BeZnC in F-43m; r²SCAN; magnetic moment 0.0 μB/atom
LuVO3 perovskite; r²SCAN+U, with HSE06's ε∞; highest vibration at Γ, with the longitudinal shift 717 cm⁻¹; largest principal refractive index 2.20
Bi3SbTe6 in P21/m; r²SCAN+rVV10; formation energy -0.2 eV/atom
AgInTeSe in I212121, (011) slab; r²SCAN; surface energy 0.3 J/m2